Calculations on Cu substituting for Ni at the Σ9 (221)[1-10] symmetric tilt grain boundary in CsCl-type NiAl (one solute atom per 0.74 nm²) with r2SCAN (remark: not checked against measurements) yield a segregation energy from a substitutional site in bulk NiAl (negative if bound) (most stable site) of -0.36 eV.